Computed values

## tetragonal Ti2N (titanium nitride) (#136), Au impurity, chemical-potential range limited by precipitation of the pure elements or by vacancies forming spontaneously, without other compounds as competing phases
RPBE on r2SCAN geometries results
remark: not checked against measurements
activation energy for interstitial diffusion at equilibrium under Ti-rich conditions, referenced to the most stable site: 1.51 eV
activation energy for interstitial diffusion at equilibrium under N-rich conditions, referenced to the most stable site: 3.27 eV